According to ωB97M-V/SMD//B3LYP-D4, H<sub>3</sub>PO<sub>4</sub>-promoted aqueous hydrolysis of the Si–H bond in a Si(SiH<sub>3</sub>)<sub>2</sub>(OH)-H cluster representing silicon (associative pathway, 3 additional explicit waters, etchant concentration 1 mol/L) (remark: this method missed its lab check) has a Gibbs free energy of activation ΔG‡ at 25 °C for the greatest climb from the reactants or any previously reached minimum of 107.5 kJ mol⁻¹, a log10 k (Eyring, per bond, k in s⁻¹, 25 °C, 1 M etchant) of -6.0 and a per-bond log_10(k<sub>TST</sub>/L mol⁻¹ s⁻¹) at 25 °C in the dilute limit of -6.0.

According to ωB97M-V/SMD//B3LYP-D4, the splitting of the silicon–hydrogen bond of Si(GeH<sub>3</sub>)<sub>3</sub>–H (a cluster mimicking SiGe) by the NH<sub>2</sub>O⁻ anion in water (1 M etchant, 3 more waters treated explicitly, associative channel, distinct from the lowest-lying path found) (remark: this method missed its lab check; the vibrations don't confirm a saddle) has a Gibbs free energy of activation ΔG‡ at 25 °C for the greatest climb from the reactants or any previously reached minimum of 81.5 kJ mol⁻¹.

At the r2SCAN-D4/SMD//B3LYP-D4 level, bond-breaking attack by aqueous F⁻, with NH<sub>4</sub>⁺ present, on the Si–C bond of the low-k SiOCH model cluster Si(OSiH<sub>3</sub>)(OH)<sub>2</sub>–CH<sub>3</sub> (3 extra explicit H2O, [preassociated etchant] = 1 M, associative mechanism) (remark: this method missed its lab check) shows a Gibbs free energy of activation ΔG‡ at 25 °C for the greatest climb from the reactants or any previously reached minimum of 151.0 kJ mol⁻¹ and a log10 of the per-bond transition state theory rate in s⁻¹ at 25 °C with 1 M preformed etchant complex of -13.7.

According to DLPNO-CCSD(T)/CBS//B3LYP-D4 plus ωB97M-V/SMD solvation, OH⁻ attack on a SiH<sub>2</sub>(GeH<sub>3</sub>)-GeH<sub>3</sub> cluster representing SiGe with Si–Ge bond rupture in aqueous medium (1 further explicit water, etchant at 1 mol/L, an alternative to the lowest path found, direct path with no adduct) (remark: this method missed its lab check; with so few waters the barrier may be far off; ωB97M-V's barriers for Ge and SiGe are far above those from measured etch rates) has a Gibbs free energy of activation ΔG‡ at 25 °C for the greatest climb from the reactants or any previously reached minimum of 46.7 kJ mol⁻¹.

According to LC-ωPBE-D3(BJ)/SMD//B3LYP-D4, the aqueous cleavage of the Si-O bond of Si(CH3)F2-OSiH3 (a cluster model of a low-k organosilicate) by acid hydrolysis with H3O⁺ (3 further explicit waters, etchant at 1 mol/L, associative path) (remark: this method missed its lab check; probably too high, as the hydronium must stay beside the bond) has a Gibbs free energy of activation ΔG‡ at 25 °C for the greatest climb from the reactants or any previously reached minimum of 96.2 kJ mol⁻¹ and a log10 k (Eyring, per bond, k in s⁻¹, 25 °C, 1 M etchant) of -4.1.

At the LC-ωPBE-D3(BJ)/SMD//B3LYP-D4 level, neutral Ge–O bond hydrolysis in Ge(SiH<sub>3</sub>)<sub>3</sub>–OH (SiGe cluster model) in water (extra explicit H2O: 3, medium: pure water, mechanism: direct with no adduct) (remark: this method missed its lab check) shows a Gibbs free energy of activation ΔG‡ at 25 °C for the greatest climb from the reactants or any previously reached minimum of 108.3 kJ mol⁻¹ and a log10(k<sub>Eyring</sub>/s⁻¹) per bond at 25 °C in pure water of -6.2.

According to PBE0-D3(BJ)/SMD//B3LYP-D4, the aqueous cleavage of the Si-O bond of Si-OH at a corner of the cube Si8O12, whose other corners bear H (a cluster model of SiO2) by HF2⁻ (associative pathway, 3 additional explicit waters, etchant concentration 1 mol/L) (remark: this method missed its lab check) has a Gibbs free energy of activation ΔG‡ at 25 °C for the greatest climb from the reactants or any previously reached minimum of 62.6 kJ mol⁻¹ and a log10 k (Eyring, per bond, k in s⁻¹, 25 °C, 1 M etchant) of 1.8.

At the r2SCAN-D4/SMD//B3LYP-D4 level, the oxidation of the Si-Si bond in the silicon cluster model Si(SiH<sub>3</sub>)(OH)<sub>2</sub>-SiH<sub>3</sub> by Br<sub>2</sub> in aqueous solution (3 extra explicit waters, c(etchant) = 1 mol/L, oxidation in one step) (remark: this method missed its lab check) shows a Gibbs free energy of activation ΔG‡ at 25 °C for the greatest climb from the reactants or any previously reached minimum of 32.7 kJ mol⁻¹ and a log10 k (Eyring, per bond, k in s⁻¹, 25 °C, 1 M etchant) of 7.1.

At the PBE0-D3(BJ)/SMD//B3LYP-D4 level, the aqueous oxidation of the Si-Ge bond of Si(GeH3)(OH)F-GeH3 (a cluster model of SiGe) by H2O2 (3 further explicit waters, etchant at 1 mol/L, multistep oxidation) (remark: this method missed its lab check; ωB97M-V's barriers for Ge and SiGe are far above those from measured etch rates) shows a Gibbs free energy of activation ΔG‡ at 25 °C for the greatest climb from the reactants or any previously reached minimum of 68.1 kJ mol⁻¹ and a log10 k (Eyring, per bond, k in s⁻¹, 25 °C, 1 M etchant) of 0.9.

At the ωB97M-V/C-PCM//B3LYP-D4 level, HF<sub>2</sub>⁻ attack on a SiH<sub>2</sub>(OH)-SnH<sub>3</sub> cluster representing SiGeSn with Si–Sn bond rupture in aqueous medium (associative pathway, 3 additional explicit waters, etchant concentration 1 mol/L) (remark: this method missed its lab check; rough, as its top isn't a saddle) shows a Gibbs free energy of activation ΔG‡ at 25 °C for the greatest climb from the reactants or any previously reached minimum of 41.6 kJ mol⁻¹ and a log10 k (Eyring, per bond, k in s⁻¹, 25 °C, 1 M etchant) of 5.5.

At the DLPNO-CCSD(T)/CBS//B3LYP-D4 plus ωB97M-V/SMD solvation level, the Si–N bond-breaking reaction of Si(OH)<sub>3</sub>-NH<sub>2</sub> (a cluster representing silicon nitride) with F⁻ and NH<sub>4</sub>⁺ in water (+3 explicit H2O, [etchant] = 1 mol/L, preassociated, alternative path 2 (not the lowest), associative) (remark: this method missed its lab check; ωB97M-V's Si-N barriers are far below those from measured etch rates) shows a Gibbs free energy of activation ΔG‡ at 25 °C for the greatest climb from the reactants or any previously reached minimum of 47.6 kJ mol⁻¹.

According to r2SCAN-D4/SMD//B3LYP-D4, cleavage of the Si–O bond of Si(CH<sub>3</sub>)<sub>2</sub>(OH)–OSi(OH)<sub>3</sub>, a molecular model of a low-κ organosilicate dielectric, by HF together with H<sub>3</sub>PO<sub>4</sub> in water (3 extra explicit H2O, [preassociated etchant] = 1 M, associative mechanism) (remark: this method missed its lab check) has a Gibbs free energy of activation ΔG‡ at 25 °C for the greatest climb from the reactants or any previously reached minimum of 71.3 kJ mol⁻¹ and a log10 of the per-bond transition state theory rate in s⁻¹ at 25 °C with 1 M preformed etchant complex of 0.3.

At the LC-ωPBE-D3(BJ)/SMD//B3LYP-D4 level, HF<sub>2</sub>⁻ attack on a WO<sub>2</sub>(OH)-OWO<sub>2</sub>OH cluster representing WO<sub>3</sub> with W–O bond rupture in aqueous medium (6 additional explicit waters, etchant concentration 1 mol/L, via initial coordination of the entering group to the metal) (remark: this method missed its lab check; the metal has fewer neighbors than in many solids, so may react far more easily than its film; the metal may hold too few waters; ωB97M-V's barriers on metals are below measured ones; forms with a further bridge, which can be much lower, were left out) shows a Gibbs free energy of activation ΔG‡ at 25 °C for the greatest climb from the reactants or any previously reached minimum of 53.2 kJ mol⁻¹ and a log10 k (Eyring, per bond, k in s⁻¹, 25 °C, 1 M etchant) of 3.5.

At the r2SCAN-D4/SMD//B3LYP-D4 level, the aqueous cleavage of the Si-O bond of Si(NH2)2(OH)-OSiH3 (a cluster model of silicon oxynitride) by HO2⁻ (keeping its O-O bond) (3 further explicit waters, etchant at 1 mol/L, an alternative to the lowest path found, associative path) (remark: this method missed its lab check) shows a Gibbs free energy of activation ΔG‡ at 25 °C for the greatest climb from the reactants or any previously reached minimum of 66.7 kJ mol⁻¹.

According to ωB97M-V/C-PCM//B3LYP-D4, the aqueous cleavage of the Si-O bond of Si(OH)3-OTi(OH)3 (a cluster model of a silicate of Ti) by acid hydrolysis with H3O⁺ (3 further explicit waters, etchant at 1 mol/L, associative path) (remark: this method missed its lab check; the metal has fewer neighbors than in many solids, so may react far more easily than its film; the metal may hold too few waters; forms with a further bridge, which can be much lower, were left out) has a Gibbs free energy of activation ΔG‡ at 25 °C for the greatest climb from the reactants or any previously reached minimum of 52.5 kJ mol⁻¹ and a log10 k (Eyring, per bond, k in s⁻¹, 25 °C, 1 M etchant) of 3.6.

At the r2SCAN-D4/SMD//B3LYP-D4 level, Si–N bond cleavage in Si(NH<sub>2</sub>)<sub>3</sub>-NH<sub>2</sub> (silicon nitride cluster model) via acid hydrolysis with aqueous H<sub>3</sub>O⁺ (associative pathway, 4 additional explicit waters, etchant concentration 1 mol/L) (remark: this method missed its lab check; ωB97M-V's Si-N barriers are far below those from measured etch rates) shows a Gibbs free energy of activation ΔG‡ at 25 °C for the greatest climb from the reactants or any previously reached minimum of 41.9 kJ mol⁻¹ and a log10 k (Eyring, per bond, k in s⁻¹, 25 °C, 1 M etchant) of 5.5.

At the LC-ωPBE-D3(BJ)/SMD//B3LYP-D4 level, the oxidation of the Si-Si bond in the silicon cluster model SiH<sub>2</sub>(SiH<sub>3</sub>)-SiH<sub>3</sub> by H<sub>2</sub>O<sub>2</sub> in aqueous solution (+2 explicit H₂O, c(etchant) = 1 mol/L, stepwise oxidation, alternative to the most favorable path found) (remark: this method missed its lab check; a structure keeps a stray imaginary mode) shows a Gibbs free energy of activation ΔG‡ at 25 °C for the greatest climb from the reactants or any previously reached minimum of 139.9 kJ mol⁻¹.

At the PBE0-D3(BJ)/SMD//B3LYP-D4 level, the aqueous cleavage of the Si-O bond of Si((CH2)3NH2)(OH)2-OSiH3 (a cluster model of a low-k film or a silane's monolayer) by water (helped by H3PO4) (associative pathway, 3 additional explicit waters, etchant concentration 1 mol/L) (remark: this method missed its lab check) shows a Gibbs free energy of activation ΔG‡ at 25 °C for the greatest climb from the reactants or any previously reached minimum of 71.4 kJ mol⁻¹ and a log10 k (Eyring, per bond, k in s⁻¹, 25 °C, 1 M etchant) of 0.3.

According to ωB97M-V/C-PCM//B3LYP-D4, the OH⁻-mediated scission of the Ge-O bond in Ge(OH)<sub>3</sub>-OH, in water (associative pathway, 3 additional explicit waters, etchant concentration 1 mol/L) (remark: this method missed its lab check) has a Gibbs free energy of activation ΔG‡ at 25 °C for the greatest climb from the reactants or any previously reached minimum of 37.3 kJ mol⁻¹ and a log10 k (Eyring, per bond, k in s⁻¹, 25 °C, 1 M etchant) of 6.3.

At the LC-ωPBE-D3(BJ)/SMD//B3LYP-D4 level, the aqueous TaO(OH)<sub>2</sub>-OTaO(OH)<sub>2</sub> + Cl⁻ reaction (Ta–O cleavage, Ta<sub>2</sub>O<sub>5</sub> cluster model) (extra explicit H2O: 3, etchant: 1 mol/L, path: alternative to lowest found, mechanism: metal binds incoming group first) (remark: this method missed its lab check; the metal has fewer neighbors than in many solids, so may react far more easily than its film; the metal may hold too few waters; ωB97M-V's barriers on metals are below measured ones; forms with a further bridge, which can be much lower, were left out) shows a Gibbs free energy of activation ΔG‡ at 25 °C for the greatest climb from the reactants or any previously reached minimum of 68.8 kJ mol⁻¹.

At the ωB97M-V/SMD//B3LYP-D4 level, the combined attack of HF and H<sub>3</sub>O⁺ in water that cleaves the Hf–N bond of the oxidized hafnium nitride surface model Hf(OH)<sub>3</sub>-NHHf(OH)<sub>3</sub> (route starting with metal binding of the new group, in 1 M pre-associated etchant with 3 extra explicit solvent waters) (remark: this method missed its lab check; the metal has fewer neighbors than in many solids, so may react far more easily than its film; the metal may hold too few waters; ωB97M-V's barriers on metals are below measured ones; forms with a further bridge, which can be much lower, were left out) shows a Gibbs free energy of activation ΔG‡ at 25 °C for the greatest climb from the reactants or any previously reached minimum of 57.4 kJ mol⁻¹ and a log10 of the per-bond transition state theory rate in s⁻¹ at 25 °C with 1 M preformed etchant complex of 2.7.

At the ωB97M-V/C-PCM//B3LYP-D4 level, Zr–N bond cleavage in ZrF<sub>3</sub>-NH<sub>2</sub> (a cluster model of the oxidized zirconium nitride surface) by F⁻ in aqueous solution (3 additional explicit waters, etchant concentration 1 mol/L, via initial coordination of the entering group to the metal) (remark: this method missed its lab check; the metal has fewer neighbors than in many solids, so may react far more easily than its film; the metal may hold too few waters; ωB97M-V's barriers on metals are below measured ones) shows a Gibbs free energy of activation ΔG‡ at 25 °C for the greatest climb from the reactants or any previously reached minimum of 47.2 kJ mol⁻¹ and a log10 k (Eyring, per bond, k in s⁻¹, 25 °C, 1 M etchant) of 4.5.

At the PBE0-D3(BJ)/SMD//B3LYP-D4 level, the wet chemical oxidation of the Cd-S bond in CdS (cluster model Cd(OH)(H<sub>2</sub>O)<sub>2</sub>-SH) by aqueous H<sub>2</sub>O<sub>2</sub> (3 further explicit waters, etchant at 1 mol/L, a second alternative to the lowest path found, multistep oxidation) (remark: this method missed its lab check; a structure keeps a stray imaginary mode; the metal has fewer neighbors than in many solids, so may react far more easily than its film; the metal may hold too few waters; ωB97M-V's barriers on metals are below measured ones) shows a Gibbs free energy of activation ΔG‡ at 25 °C for the greatest climb from the reactants or any previously reached minimum of 117.4 kJ mol⁻¹.

At the ωB97M-V/SMD//B3LYP-D4 level, the aqueous oxidation of the Si-H bond of Si(CH3)3-H (a cluster model of hydrogen-rich SiC or SiCO) by peracetic acid (3 extra explicit waters, c(etchant) = 1 mol/L, oxidation in one step) (remark: this method missed its lab check; B3LYP-D4 and ωB97M-V disagree, so the saddle may be misplaced; probably too high, as this functional overestimates saddles with a long O-O bond) shows a Gibbs free energy of activation ΔG‡ at 25 °C for the greatest climb from the reactants or any previously reached minimum of 128.0 kJ mol⁻¹, a log10 k (Eyring, per bond, k in s⁻¹, 25 °C, 1 M etchant) of -9.6 and a per-bond log_10(k<sub>TST</sub>/L mol⁻¹ s⁻¹) at 25 °C in the dilute limit of -9.6.